Computed values

Task: estimate the GW (G₀W₀@r²SCAN) result for monoclinic ordered Hg0.5Zn0.5Se in Cm, No. 8.
Answer: calculated minimum vertical gap between the valence and conduction bands 0.87 eV, quasiparticle renormalization factor Z at the VBM 0.72, Z(CBM) 0.75, calculated band gap with SOC 0.80 eV and calculated min. direct gap (incl. SOC) 0.80 eV

Task: estimate the HSE06 result for monoclinic KAu2F7 in C2/c, No. 15.
Answer: calculated minimum vertical gap between the valence and conduction bands 4.11 eV, calculated band gap with SOC 3.99 eV and calculated min. direct gap (incl. SOC) 4.00 eV